{"formula": "an isolated pair of neutral V and Pt atoms", "case": "lowest electronic state found, head-on collision, by centre-of-mass energy", "xc": "scalar-relativistic Hartree-Fock", "remark": "not checked against measurements; lacks spin-orbit coupling, which matters here", "distance of closest approach (at 1 eV) [Å]": 2.000, "distance of closest approach (at 3 eV) [Å]": 1.829, "distance of closest approach (at 10 eV) [Å]": 1.573, "distance of closest approach (at 30 eV) [Å]": 1.335, "distance of closest approach (at 100 eV) [Å]": 1.081}
{"formula": "amorphous SiO2 with 4.1 OH per nm²", "case": "tetrakis(dimethylamido)titanium adsorbed, 1.45 nm² cell", "xc": "r2SCAN+rVV10", "remark": "one patch of a glass that a learned potential made; the slab has a lower form", "change in the cell's dipole moment on adsorption (positive if its positive end points outward) [e Å]": 0.64, "zero-point correction to the adsorption energy [eV]": 0.07, "harmonic entropy of adsorption (250 °C, 1 bar) [J/(mol K)]": -236}
{"formula": "gas-phase reaction Zr(MeCp)(OtBu)3 → Zr(MeCp)(OH)(OtBu)2 + Me2C=CH2", "xc": "ωB97M-V//PBE0-D3(BJ)", "remark": "not checked against measurements", "activation enthalpy at 298 K (one step) [kJ/mol]": 248.8, "Gibbs energy of activation at 298 K and 1 bar (one step) [kJ/mol]": 250, "Gibbs energy of activation at 500 K and 1 bar (one step) [kJ/mol]": 251, "Gibbs energy of activation at 700 K and 1 bar (one step) [kJ/mol]": 252}
{"formula": "silicon (100)-(2×1) with coadsorbed OH and H (one of each per dimer, non-alternating along the row) after replacement of OH with chlorine to a coverage of 1.7 × 10¹⁴ atoms/cm²", "case": "recoil ejection of Cl from the surface, Cl recoil perpendicular to and away from the surface, site 0.10 Å below the outermost atom, 1 Cl–Si surface bond, cell area 1.18 nm², 0 K", "xc": "r2SCAN meta-GGA", "remark": "this method missed its lab check on differences between elements' cohesive energies", "frozen-atom removal energy (to take neutral Cl far away with every atom frozen) [eV]": 4.18}